Within HISS, HfMoGe [Pnma] (+1% biaxial strain in the (010) plane, other dimensions held) is found to have an electronic DOS in a window of about ±0.4 eV centered on the Fermi energy of 0.303 states/eV per atom, a strain-induced change in total energy of 4.753 meV per atom and an average in-plane stress (tensile positive) of 4.444 GPa.